DFT results

compound & space group & functional & result \\
\hline
F9K3Mg2Mn & P-3m1 & r2SCAN+U & depth of the other spin channel's band edge below the valence band maximum 2.88 eV; spin splitting between the conduction band edges 0.34 eV \\
TiPdZn & P63/mmc & DFT (r2SCAN) & L* 84; colour parameter a* -4; b* (CIELAB color) 9; chroma C* 10 \\
AlMg2Rh & P4mm & DFT (r2SCAN) & energy width ΔE of the hyperbolic window 0.00 eV; average imaginary part of the interband relative permittivity (800–2500 nm) 41 \\
AsCdGaS & R3m & DFT (r2SCAN) & mean atoms-in-molecules (AIM) charge on Cd 0.82 e; mean atoms-in-molecules (AIM) charge on Ga 0.89 e; mean atoms-in-molecules (AIM) charge on As -0.76 e; mean atoms-in-molecules (AIM) charge on S -0.95 e \\
Au2Ba3Ga6La & P6/mmm & DFT (r2SCAN) & mean atomic volume 27 A^3/atom \\
Br4CaCd & C2/m & r2SCAN+rVV10 & mh* (DOS) 5.8 mₑ; effective DOS Nv (T = 300 K) 3.5e+20 per cm³; energy offset between the first and second valence bands 0.00 eV \\
C7H6N2O2S & Pna21 & hybrid DFT (HSE06) & calculated band-gap energy 2.4 eV \\
F6SrTh & Fm-3m & hybrid DFT (HSE06) & calculated band-gap energy 8.7 eV \\
Al2Cl8InRb & R-3 & r2SCAN+rVV10 shifted to the HSE06 gap & lowest photon energy with direct absorption coefficient α_dir ≥ 1 μm⁻¹ 5.14 eV; calculated optical absorption onset relative to Eg 0.04 eV; lowest photon energy with direct absorption coefficient α_dir ≥ 10 μm⁻¹ 5.49 eV; direct-transition absorption coefficient α(589 nm) 0.00 per μm; η_max of an ideal 0.5 μm thick solar cell (direct transitions only) 0.0 % \\
BiO4Pd2 & P-1 & DFT (r2SCAN) & reflectance dip wavelength 420 nm; reflectance R(λ_dip) 28 % \\
AuBi4Mg10 & I4/m & r2SCAN+rVV10 & ωp 3.17 eV; rms band velocity at the Fermi level 5.86 ×10⁵ m/s; ρλ 30.1 ×10⁻¹⁶ Ω m²; plasma frequency along the direction where it is lowest 3.13 eV; maximum plasma frequency 3.19 eV; ρ0λ along the best axis 29.6 ×10⁻¹⁶ Ω m² \\
AlIr4Sc2Si3 & P-4m2 & DFT (r2SCAN) & average imaginary part of the interband relative permittivity (800–2500 nm) 32 \\